Compound  Symmetry  System  Theory  Remark  Result
Sn-doped InAs (F-43m, 5.6×10²⁰ cm⁻³, 3.12% of As sites substituted)  -  periodic doping, neutral charge state, lattice vectors held at pristine r2SCAN+rVV10 values, SOC off  r²SCAN  not checked against measurements  penetration of the Fermi level into the valence band 0.147 eV; EC − EF 0.181 eV
MoO2I2 adsorbed on Al-precovered Mo(110) with 14.3 Al atoms per nm²  -  supercell area of 1.12 nm²  RPBE//rev-vdW-DF2  the same calculation in rev-vdW-DF2 missed its lab check on clean surfaces; it may split as it lands  E_ads (negative if bound) -2.37 eV; coverage-induced change in adsorption energy from the clean surface (positive if weaker) 1.64 eV
CuCl(110) facet  -  reaction Cu(PEt3)* + Cl* → Cu vacancy + CuCl(PEt3)(g) at a top Cu atom (originally bonded to 3 Cl), 1.60 nm² supercell  ωB97M-V//r2SCAN+rVV10  not checked against measurements; the whole slab distorted, so it may not be the real surface  energy required for desorption of the etch product 2.05 eV
trigonal YOF  -  cobalt atom occupying an yttrium lattice site (CoY)  r2SCAN with HSE06 band edges  a further charge may be stable; this method missed its lab check  highest stable charge state 1 e
zinc-blende ZnS(110), with one H2S for each top Zn, a third of them split into SH and H  -  band of the wag of SH2 bonded to Zn (mixed with the rock of SH2 bonded to Zn; the higher in wavenumber of 2 such; one mode per cell) at the reacting site after the step S-H* + HfCl4 → S-HfCl3* + HCl, 1.2 nm² cell  r2SCAN+rVV10  the product may have lower forms  band composition (share of the assigned motion) 56 %
TiN  Fm-3m  Ir migration by the vacancy mechanism, on Ti's site, paired with a vacancy of Ti  optB86b-vdW on r2SCAN geometries  the same calculation in r2SCAN missed its lab check  Ea for diffusion at constant cv 3.39 eV
4H-SiC  -  complex formed by a germanium atom occupying a silicon lattice site and the carbon vacancy (GeSi–VC), Si_h–C_k site pair, total magnetization 1 μ_B (q = +1) and 0 μ_B (q = 0)  HSE06 + one-dimensional multiphonon theory  from an extrapolated curve; other routes probably dominate; such values missed their lab check badly, and real capture can be far faster  σn (direct multiphonon, 300 K, q = +1) 2.2e-17 cm²; σn (direct multiphonon, 150 K, q = +1) 1.7e-17 cm²; σn (direct multiphonon, 450 K, q = +1) 3.8e-17 cm²; nonradiative electron capture coefficient at 300 K, direct multiphonon emission, for a center initially in charge state +1 4.3e-10 cm³/s; Ea of the electron capture cross section around 300 K, defect initially in charge state +1 0.03 eV
zinc-blende phase of ZnO in which sodium substitution for 8.33% of the cations is compensated by vacancies on 4.17% of the oxygen sublattice  -  zero stress, one Zn44Na4O46 special quasirandom structure (SQS)  HSE06 on r2SCAN+rVV10 geometries  this method missed its lab check  computed E_gap (counting any defect levels) 2.24 eV
FE KNbO3 (tetragonal, P4mm, (001) orientation) between the Ir-terminated faces of two IrAl(001) electrodes shorted together  -  16 cation planes, lower termination NbO2, upper termination KO, CsCl-structured IrAl electrodes epitaxially strained to the film, no intermixing, single domain, P away from the lower interface, planes counted from the lower interface, from which P points away  r2SCAN+rVV10  not checked against measurements; the electrode is strained by up to 6.1%  LDOS at EF (cation plane 7) 0.0017 per eV per cation; LDOS at EF (cation plane 8) 5.8e-05 per eV per cation; LDOS at EF (cation plane 9) 0.0049 per eV per cation; LDOS at EF (cation plane 10) 0.00019 per eV per cation; LDOS at EF (cation plane 11) 0.019 per eV per cation; LDOS at EF (cation plane 12) 0.00063 per eV per cation
O dangling bond (one Al back-bond) near the a-Al2O3/1L-MoS2 interface  -  0.9 Å into the amorphous Al2O3 from interface 2, total charge 0, reaction: O-H → bare O + H on a nearby anion  HSE06+D3(BJ) + transition-state theory with a kT/h prefactor  one path at one site in one model; a route with other bond changes is lower; not checked against measurements  log10 of the ZPE-corrected forward rate constant in s⁻¹ at 125 °C -31.9; log10 of the ZPE-corrected forward rate constant in s⁻¹ at 400 °C -13.3
a-Ga-Zn-O (cation ratio Ga:Zn = 1:2)  -  O atom (bonded to 1 Ga and 3 Zn; 3.54 Å from the defect) at an O vacancy holding two H (charge +2; as one H on metal and a hydroxyl; the missing O was bonded to 1 Ga and 3 Zn; nearest metals Ga at 1.7 Å, Zn at 2.3 Å, Zn at 2.8 Å, Zn at 3.0 Å and Zn at 3.4 Å)  HSE06 on r2SCAN geometries  such values missed their lab check; a learned potential made the glass  ¹⁷O C_Q -3.06 MHz
an extra Rh atom in phosphosilicate glass with one P to eight Si  -  charge +1, mean over cells  r²SCAN  the glass is a bond-switching model  QTAIM charge of Rh at the start of migration 0.76 e; total spin moment at the initial state (IS) of the hop 2 μB; closest-atom distance from Rh at the starting site for migration 2.19 Å; E_strain(IS) of the amorphous host, migration 0.40 eV
Ca+Ge co-substituted GaN in the zinc blende structure (cation site fractions: Ca 12.5%, Ge 12.5%)  -  zero stress, one Ga36Ca6Ge6N48 special quasirandom structure (SQS)  r2SCAN+rVV10  not checked against measurements  unit-cell parameter a 4.571 Å
oxidation by aqueous H2O2 plus HCl of the Si-Si back bond of Si(OH)2-Si on an edge of an H-capped Si10 cluster ((100) model)  -  stepwise oxidation mechanism, with 3 additional explicit waters, etchant as a preformed complex at 1 M  LC-ωPBE-D3(BJ)/SMD//B3LYP-D4  this method missed its lab check  G_rel of the reactant complex (RC) at 25 °C, with the infinitely separated reactants set to zero 10.2 kJ/mol; Gibbs free energy of the first transition state (Si-O bond formation and H transfer) relative to the separated reactants at 25 °C 55.4 kJ/mol; Gibbs energy change from the separated reactants to the first intermediate (adduct) at 25 °C 50.2 kJ/mol; relative Gibbs energy of the adduct INT2 (25 °C, separated reactants as zero) 61.9 kJ/mol; Gibbs free energy of TS3 relative to separated reactants, Si-O formation with Si-Si and O-O cleavage and H transfer, at 25 °C 115.8 kJ/mol; relative free energy of the product complex (PC) at 25 °C, with the sum of the isolated reactants set to zero -501.7 kJ/mol
SiO2(101) (α-cristobalite, 4.9 single silanols/nm²)  -  loss peak (mostly the umbrella of CH3 bonded to Si) in the infrared difference spectrum (after less before, reacting groups only, field normal to the surface, 20 cm-1 line width) of the step O-SiMe3* + ZrCp(NMe2)3 → O-Zr(C5H5)(NMe2)2* + SiMe3(NMe2) (earlier: SiMe3(NMe2) binds at O-H and loses NMe2 as HNMe2), 1.6 nm² surface cell  r2SCAN+rVV10  such values missed their lab check in r2SCAN+rVV10; the product may have lower forms  vibrational frequency in the harmonic approximation 1274 1/cm
β-Ga2O3  C2/m  Fe on Ga's site next to Zn on Ga's site, in its lowest form at each charge  DD-r2SCAN  the spin is unsure; the supercell may bias an open shell's anisotropy; not checked against measurements  linear strain dependence of the formation energy under in-plane biaxial tension on (001), defect charge +1, Fermi level pinned at the valence band edge 42 meV/%; strain coefficient of the formation energy for uniaxial stress along [100], tension positive, charge state q = +1, EF = VBM 23 meV/%
gas-phase oxidative addition NbHCp2 + HI → NbH2Cp2I  -  -  PW6B95-D3(BJ)//ωB97X-D3(BJ)  the same calculation in ωB97M-V missed its lab check on transition metals' reaction enthalpies  enthalpy of reaction at 298 K -191.4 kJ/mol
amorphous In-Ga oxide (In:Ga = 1:1)  -  O atom (bonded to 1 In and 2 Ga; 3.22 Å from the defect) at interstitial H (charge -1; as H on metal; nearest metals In at 1.8 Å, Ga at 2.9 Å, Ga at 3.0 Å, Ga at 3.2 Å and Ga at 3.3 Å)  LAK on r2SCAN geometries  such values missed their lab check; a learned potential made the glass; usually not the lowest form at this charge  ¹⁷O C_Q -5.67 MHz
the aqueous oxidation of the Si-H bond of Si(OH)-H on an edge of a ten-atom cage cut from silicon and capped with H, as on a (100) face (a cluster model of silicon) by H2O2 with HF  -  3 further explicit waters, etchant at 1 mol/L, its parts already together, multistep oxidation  r2SCAN-D4/SMD//B3LYP-D4  this method missed its lab check  ΔG‡ at 25 °C (maximum rise in G from the reactants or any prior minimum) 63.7 kJ/mol; log10 of the per-bond transition state theory rate in s⁻¹ at 25 °C with 1 M preformed etchant complex 1.6
Cl-doped CdTe (F-43m, 2.3×10²⁰ cm⁻³, 1.56% of Te sites substituted)  -  periodic doping, neutral charge state, lattice vectors held at pristine r2SCAN+rVV10 values, SOC off  TASK on r2SCAN geometries  not checked against measurements  Ω_cell × rms electron–dopant matrix element Mkk′ for k and k′ 0.42 Å⁻¹ apart at 0.82 eV from the band edge 230 eV Å³
V_Si near the Al2O3/4H-SiC(0001) interface  -  4H-SiC(0001) Si face against Al2O3, interface 1, 5.9 Å into the 4H-SiC, 4 C nearest neighbours  HSE  one site in one model; the defect moves or rebonds away from this site; this method missed its lab check; includes rebonding  optical transition level for charge 0 → -1 above EV of 4H-SiC 2.96 eV; Franck-Condon relaxation energy in charge state -1 after the vertical transition from 0 0.88 eV; optical transition level for charge -1 → 0 above EV of 4H-SiC 1.05 eV; Franck-Condon relaxation energy in charge state 0 after the vertical transition from -1 1.03 eV; ΔQ = (Σ mi ΔR_i²)^½ between charge states 0 and -1 9.3 amu^½ Å
GaN(0001), with three F for every four top Ga atoms, after adsorbing 1.0 HF per nm²  -  removal of one surface atom as GaF3(g), 1.05 nm² cell  RPBE//r2SCAN+rVV10  not checked against measurements; an upper bound; the polar slab has an unscreened field  E_rem, lowest value among the sites found, any ligands sourced from the surface 4.03 eV
hydroxylated anatase TiO2(001), with 4.7 terminal OH per nm²  -  surface Ti atom (bonded to 5 O, and to O of the adsorbate; 1.6 Å below the adsorbate-free surface's top heavy atom; one of 3 alike) beside intact adsorbed Hf(OMe)4, coverage 0.78 per nm²  HSE06 ΔSCF on r2SCAN+rVV10 geometries  its lab check passed, but had no case like this; the real surface's full reconstruction is left out; less sure for a transition metal in a compound  XPS chemical shift of Ti 2p3/2 from the substrate component -0.10 eV
Pd_Cu in a-Cu50Ta50  -  mean of the per-site values  r²SCAN  not checked against measurements; a learned potential made the glass; only 2 sites gave a value  formation energy of the substitutional atom, bulk Pd and Cu references -0.58 eV